| crystal | case | method | remark | enthalpy at 298 K with respect to the infinitely separated reactants [kJ mol⁻¹] |
|---|---|---|---|---|
| gas-phase HfCl4 + AlI3 ligand-exchange product complex before dissociation into HfCl3I and AlClI2 | S = 0 | PW6B95-D3(BJ)//ωB97X-D3(BJ) | not checked against measurements | -96.3 |
| gas-phase Ga(CH3)3 + AlCl3 ligand-exchange product complex before dissociation into Ga(CH3)2Cl and Al(CH3)Cl2 | S = 0 | ωB97M-V//ωB97X-D3(BJ) | not checked against measurements | -138.8 |
| pre-reaction complex of the gas-phase ligand exchange ScCl3 + SiH2Cl2 → ScHCl2 + SiHCl3 | S = 0 | PW6B95-D3(BJ)//ωB97X-D3(BJ) | not checked against measurements | -66.8 |
| post-abstraction complex for TiBr4 + H → TiBr3 + HBr (gas phase) | doublet state | PW6B95-D3(BJ)//ωB97X-D3(BJ) | not checked against measurements | -99.8 |
| intermediate of the gas-phase ligand exchange Ni(CH2CHCH2)Cp + AlI3 → NiCpI + Al(CH2CHCH2)I2 | singlet, both breaking and forming bonds present | ωB97M-V//ωB97X-D3(BJ) | not checked against measurements | -93.1 |
| product complex of the gas-phase silylation Hf(N(CH3)2)4 + SiH4 → Hf(N(CH3)2)3(SiH3) + HN(CH3)2 | S = 0 | PW6B95-D3(BJ)//ωB97X-D3(BJ) | not checked against measurements | 11.2 |
| reactant complex (RC) of the silylation MoCl4(g) + SiHCl3(g) → Mo(SiCl3)Cl3(g) + HCl(g) | spin triplet | PBE0-D3(BJ)//ωB97X-D3(BJ) | not checked against measurements | -12.2 |
| pre-reaction complex for the gas-phase abstraction reaction Al(CH3)2Cl + SiCl3 → Al(CH3)2 + SiCl4 | doublet state | PW6B95-D3(BJ)//ωB97X-D3(BJ) | not checked against measurements | -37.0 |
| reaction intermediate of GaF3 + BH3 → GaHF2 + BH2F (ligand exchange, gas phase) | singlet, both breaking and forming bonds present | r2SCAN-D4//ωB97X-D3(BJ) | not checked against measurements | -115.7 |
| product complex of the gas-phase reaction HfCp2Cl2 + SiH(NH2)3 → HfHCpCl2 + Si(NH2)3(cyclo[CHCHCHCHCH]) | singlet; second reactant: a molecular model of a hydride on nitride; surface modeled: silicon nitride | ωB97M-V//ωB97X-D3(BJ) | not checked against measurements | 63.2 |
| product complex of the gas-phase reaction Si(CH3)3(NHSi(CH3)3) + Si(OH)3(Si(OH)3) → Si(CH3)3(Si(OH)3) + Si(CH3)3(NHSi(OH)3) | singlet; second reactant: a molecular model of an oxygen vacancy, which is an Si-Si bond; surface modeled: silica | ωB97M-V//ωB97X-D3(BJ) | not checked against measurements | -71.1 |
| reactant complex of the gas-phase silylation Cu(Me-amd) + Si2H6 → Cu(SiH3) + SiH3N(C(CH3)(NCH3))(CH3) | singlet; Me-amd: N,N'-dimethylacetamidinate | ωB97M-V//ωB97X-D3(BJ) | not checked against measurements | -100.0 |
| reactant complex of the gas-phase ligand exchange Rh(acac)3 + AlH3 → RhH(acac)2 + AlH2(acac) | singlet; acac: acetylacetonate | r2SCAN-D4//ωB97X-D3(BJ) | not checked against measurements | -92.5 |
| product complex of the gas-phase reaction Al(CH3CH(CH3)O)(CH3)2 + Si(OCH3)(OSiH3)3 → Al(CH3O)(CH3)2 + Si(OSiH3)3(OCH(CH3)2) | singlet; second reactant: a molecular model of a methoxy group; surface modeled: silica | PBE0-D3(BJ)//ωB97X-D3(BJ) | not checked against measurements | -104.6 |
| gas-phase AlF3 + SiH2I2 ligand-exchange product complex before dissociation into AlF2I and SiH2FI | S = 0 | PBE0-D3(BJ)//ωB97X-D3(BJ) | not checked against measurements | -76.6 |
| the reactant complex of the gas-phase protolysis ScBr3 + N2H4 → Sc(NH2NH)Br2 + HBr | singlet | r2SCAN-D4//ωB97X-D3(BJ) | not checked against measurements | -160.5 |
| the reactant complex of the gas-phase insertion PtCl2(CO)2 + SiCl2 → Pt(SiCl3)Cl(CO)2 | singlet | PBE0-D3(BJ)//ωB97X-D3(BJ) | not checked against measurements | -38.7 |
| pre-reaction complex of the gas-phase ligand exchange RuCl2(CO)3 + BH3 → RuHCl(CO)3 + BH2Cl | S = 0 | PBE0-D3(BJ)//ωB97X-D3(BJ) | not checked against measurements | -52.8 |
| product complex of the gas-phase ligand exchange Ir(acac)(CO)2 + BCl3 → IrCl(CO)2 + BCl2OC(CH3)(CHC(CH3)(O)) | singlet; acac: acetylacetonate | r2SCAN-D4//ωB97X-D3(BJ) | not checked against measurements | -121.9 |
| gas-phase NbBr5 + AlI3 ligand-exchange product complex before dissociation into NbBr4I and AlBrI2 | S = 0 | ωB97M-V//ωB97X-D3(BJ) | not checked against measurements | -89.1 |
| reactant complex (RC) of the protolysis AlCl3(g) + CH3OH(g) → Al(CH3O)Cl2(g) + HCl(g) | S = 0 | ωB97M-V//ωB97X-D3(BJ) | not checked against measurements | -131.8 |
| the reactant complex of the gas-phase ligand exchange Rh(CH2CHCH2)(CO)2 + Zn(C2H5)2 → Rh(C2H5)(CO)2 + Zn(CH2CHCH2)(C2H5) | singlet | r2SCAN-D4//ωB97X-D3(BJ) | not checked against measurements | -35.9 |
| product complex of the gas-phase ligand exchange TiBr4 + Al(N(CH3)2)3 → Ti(N(CH3)2)Br3 + Al(N(CH3)2)2Br | S = 0 | PW6B95-D3(BJ)//ωB97X-D3(BJ) | not checked against measurements | -181.5 |
| reactant complex of the gas-phase ligand exchange Cu(dmap)2 + SiH2Cl2 → Cu(dmap)Cl + SiH2ClOCH(CH2N(CH3)2)(CH3) | doublet; dmap: 1-dimethylamino-2-propoxide | PW6B95-D3(BJ)//ωB97X-D3(BJ) | not checked against measurements | -69.0 |